Ta3Co2Rh3 in Cmmm, No. 65 was studied in DFT (r2SCAN), where its computed electronic band gap equals 0.00 eV.